Computed values

1. monoclinic AsGa2P (C2/m), (100) face, 13.1 Å thick layer: SCAN (remark: doubtful: it includes the strain energy of another functional's geometry) specific surface energy 1.1 J/m^2
2. rhombohedral C2NbZr (R-3m), (11-20) face, 8.0 Å thick layer: PBEsol specific surface energy 3.4 J/m^2
3. Zn5S4Te (Cm), P substituting for S (site 2 of 4), 1 in 12: PET-OMat-S (machine-learned potential) substitutional energy 1.6 eV
4. monoclinic CdMg3Mn2O6 (Cm): PET-OMat-S (machine-learned potential) mean atomic volume 14 Å^3/atom
5. BiRh, (10-10)-oriented slab, ca. 7 Å thick: PBE (remark: doubtful) density of states N(E) averaged over approximately E_F ± 0.2 eV 0.573 states/eV per atom
6. zinc blende SZn (F-43m), Cl incorporated on the S sublattice, 1 out of 16: PBE+D3(BJ) (remark: doubtful: it includes the strain energy of another functional's geometry) substitutional energy 1.9 eV
7. MgZn2Se3 (Imm2), (010) surface, 12.2 Å film: MACE-MPA-0 (machine-learned potential) specific surface energy 0.3 J/m^2
8. tetragonal Co2NiSi6 (I4/mmm), (100) face, 5.6 Å thick layer: PBEsol work function φ 4.9 eV
9. hexagonal Ca3SSe2 (P-6m2): PBE cell parameter a 4.095 Å, unit-cell edge length c 10.61 Å, crystal density 3.343 g/cm3, average nearest-neighbour interatomic distance 2.942 Å, shortest nearest-neighbor distance 2.921 Å
10. cubic CoF6Ti (Fm-3m), neutral Co-site vacancy, 32-atom supercell: r2SCAN+rVV10 (remark: not the ground state) density of states N(E) averaged over approximately E_F ± 0.4 eV 0.257 states/eV per atom, spin polarization P close to the Fermi level -99.99 %, total magnetization of the cell 11 μ_B, maximum site-projected spin moment 2.977 μ_B
11. monoclinic KLiO6Ta2 (C2), neutral Ta-site vacancy (site 1 of 2), pure-element reservoirs, 30-atom supercell: PBEsol ΔE_f 16.6 eV
12. trigonal Al2As3Ga (P3m1), neutral As-site vacancy (next to 3 Al and 1 Ga), 24-atom supercell: rSCAN (remark: doubtful: the moment doesn't fit the electron count, so bands are partly filled on this k-mesh) total magnetization of the cell 0.889 μ_B, maximum site-projected spin moment 0.062 μ_B
13. fluorite-type CoSi2 (Fm-3m): rev-vdW-DF2 density of states N(E) averaged over approximately E_F ± 0.4 eV 0.342 states/eV per atom
14. Ga3AsSb2 (Imm2), (100) surface, 8.4 Å film: WC E_vac − E_VBM 4.6 eV
15. Al6P3SbAs2 (Pm): PET-MAD-S 1.6 (machine-learned potential) G_Hill 40.48 GPa, Hill-averaged Young's modulus 101.5 GPa, ω_max(Γ) of the simulation cell 422.3 1/cm, ΔE_mix vs. Pm Al2PAs and Pm Al2PSb 13.30 meV/atom, polycrystalline Poisson's ratio ν (Hill average) 0.254, empirically predicted hardness H_V 6.112 GPa
16. orthorhombic HfO4Si (Cmmm), (010) face, 6.5 Å thick layer: LDA calculated E_gap 1.8 eV; vs measured: bulk HfO4Si (amorphous): band gap 6.0 eV
17. rhombohedral B2O3 (R-3c): rev-vdW-DF2 conduction-band effective mass 0.68 mₑ
18. BiSbTe3 (R3m), sheet, 3 layers: PBE+D3(BJ) average nearest-neighbour interatomic distance 3.053 Å, thickness excluding van der Waals radii 27.65 Å, mean spacing of neighbouring layers 10.10 Å
19. tetragonal MgO2Zn (P-4m2): PET-OMat-S (machine-learned potential) bulk modulus 120 GPa
20. cubic Na2Te4Zn3 (P-43m): WC hole effective mass m_h* harmonically averaged over directions 0.240 mₑ
21. rhombohedral CoO3Ti (R-3): PBE0 net spin moment 0.6 Bohr magnetons per atom
22. In2ScGaO6 (R3), Hg substituting for In (site 2 of 2), 1 in 8: r2SCAN+rVV10 total magnetization of the cell 1 μ_B, maximum site-projected spin moment 0.151 μ_B
23. Li2Cu2SeTe (P4mm), Br substituting for Te, 1 in 4: r²SCAN substitutional energy 0.4 eV
24. orthorhombic CoPtSi2 (Pmc21), Cu incorporated on the Co sublattice, 1 out of 8: LDA (remark: doubtful: it includes the strain energy of another functional's geometry) substitutional energy 1.5 eV
25. scheelite-type BaO4W (I41/a): PET-OMat-S (machine-learned potential) G_Hill 22.71 GPa, Hill-averaged Young's modulus 59.76 GPa, single-crystal elastic constant C11 86.78 GPa, single-crystal elastic constant C12 48.72 GPa, single-crystal elastic constant C13 36.73 GPa, single-crystal elastic constant C33 73.35 GPa
26. Ta3GeSi5 (C2): PET-MAD-S 1.6 (machine-learned potential) G_Hill 133.8 GPa, Hill-averaged Young's modulus 315.1 GPa
27. orthorhombic As2Ga2In3P3 (Imm2), neutral Ga-site vacancy (next to 4 P), pure-element reservoirs, 30-atom supercell: LDA ΔE_f 4.2 eV
28. bcc Nb, (001) face, 8.2 Å thick layer: PBE work function φ 3.6 eV; vs measured: work function 4.02 eV (bcc, single crystal, (001) face)
29. rutile O2Sn, (001) face, 6.4 Å thick layer: WC electron affinity χ 6.3 eV; vs measured: O2Sn (rutile, P42/mnm): electron affinity 4.5 eV (approximate, from conduction band minimum versus vacuum)
30. KF (Fm-3m), (110) surface, 3.8 Å film: PBEsol specific surface energy 0.4 J/m^2
31. rock-salt HfC (Fm-3m), P substituting for C, 1 in 16: LDA density of states N(E) averaged over approximately E_F ± 0.4 eV 0.160 states/eV per atom
32. orthorhombic Ba2GeSi (Amm2), (010) face, 10.0 Å thick layer: WC (remark: doubtful: it includes the strain energy of another functional's geometry) specific surface energy 0.8 J/m^2